DFT results

HSE predicts that the (001) face of AlGa2InIrCa (space group Pmma) (slab thickness = 21.3 Å) has a calculated band gap of 0.00 eV. optPBE-vdW gives NbReS2Te2 (space group Imm2) a calculated band gap of 0.00 eV. vdW-DF3-opt1 gives WNb2SiGe (space group Pmc21) a calculated band gap of 0.00 eV. GGA-PBEsol gives the (010) face of ZrHfN2 (space group C2/m) (slab thickness = 7.9 Å) a calculated band gap of 0.00 eV. HSE gives a (100) film of Y2Zn2Al (about 10 Å thick (on the ordered crystal's own axes), with Sc for the outermost Y) a calculated band gap of 0.00 eV. GGA-PBEsol gives As2SeSBr2 (space group Pm) a calculated band gap of 1.07 eV. PBEsol+DMFT gives the (010) surface of Mn3Ru2CoAs3 (space group Amm2) (5.5 Å film) a calculated band gap of 0.00 eV. r²SCAN predicts that Mn4HfP2 (space group P42/mnm) has a calculated band gap of 0.00 eV. HSE predicts that Sc5RbTe7Se (space group Cm) has a calculated band gap of 1.18 eV. HSE gives a (100)-oriented film of TiHfC2 (≈10-Å-thick layer, film plane {110} in the underlying cubic frame, outermost Ti exchanged for Cr) a calculated band gap of 0.00 eV. HSEsol predicts that the (110) face of Fr2Se (space group Fm-3m) (slab thickness = 14.9 Å) has a calculated band gap of 1.82 eV. GGA-PBEsol predicts that the (110) face of Zn4Pt5W (space group P4/mmm) (slab thickness = 3.9 Å) has a calculated band gap of 0.00 eV. v2-sregTM gives a sheet of Bi3Te4 (space group R-3m) (2 layers) a calculated band gap of 0.00 eV. r²SCAN predicts that In4Ni2MgCa (space group Amm2) has a calculated band gap of 0.00 eV. HISS predicts that the (100) face of Bi4ZnMgSr2 (space group I-4m2) (slab thickness = 6.8 Å) has a calculated band gap of 0.00 eV. r²SCAN+rVV10 predicts that the (100) face of CrV5 (space group Cmmm) (slab thickness = 4.1 Å) has a calculated band gap of 0.00 eV.